Computed values

| Crystal | Space group | System | Functional | r2SCAN BTE lattice thermal conductivity along c at 300 K [W/m-K] |
|---|---|---|---|---|
| Zn₂SnSiP₄ | I-4 | temperature: 300 | r²SCAN+rVV10 | 27.30 |